Calculated properties

LDA gives Sn3SiC4 in P-43m an orientationally averaged effective hole mass (harmonic average) of 0.502 m0, a G_VRH of 106.2 GPa, a polycrystalline Young's modulus (Hill) of 261.7 GPa, an elastic stiffness constant C11 of 256.5 GPa and an elastic stiffness constant C12 of 116.0 GPa.